At the PET-OMAD-S (machine-learned potential) level, gold on the zinc site in Ti₅ZnGa₂ [C2/m] (1 out of 4) shows a ΔE_sub of -0.6 eV.
At the BEEF-vdW level, brownmillerite-type Ca₂Al₂O₅ shows a calculated widest gap in the density of states around EF of 3.957 eV and a calculated energy of the lowest unoccupied state relative to the highest occupied state of 3.957 eV.
At the SG4 level, Y₂Se₃ [Fddd] shows a calculated Eg of 1.3 eV.
At the DFT-r2SCAN level, a neutral vacant oxygen site (2-fold site) in LiAlSi₂O₆ [C222] (40-site supercell, all Δμ = 0 relative to the elemental phases) shows a formation energy E_f of 6.1 eV.